{"compound": "Ti5Co7", "space_group": "P-3m1", "method": "MACE-MPA-0 (machine-learned potential)", "elastic constant C44 [GPa]": 31.78, "Poisson's ratio (Hill average)": 0.367, "longitudinal speed of sound in a polycrystal [km/s]": 5.817, "transverse speed of sound in a polycrystal [km/s]": 2.667, "elastic Debye temperature [K]": 381.6}
{"compound": "(11-20) Ru3RhPt2 surface", "space_group": "No. 156", "system": "thickness t = 8.1 Å", "method": "LDA", "density of states within about 0.2 eV of the Fermi level [states/eV per atom]": 1.541}